Computed values

DFT (PBE) run on (11-20)-oriented trigonal ordered Sc0.25In0.25Al0.5N surface (space group No. 156), 5.0 Å thick film finished: electron affinity = 3.47 eV
r²SCAN+D3(BJ) run on Hf2SnS6 (space group C2/m), sheet, 1 layer finished: electron affinity = 5.44 eV
DFT (PBEsol) run on (0001)-oriented beta-germanium nitride surface, 4.6 Å thick film finished: electron affinity = 5.67 eV
DFT-LDA run on monoclinic BiSbS3 (space group No. 8), freestanding sheet, 2 ML (remark: doubtful) finished: electron affinity = 5.63 eV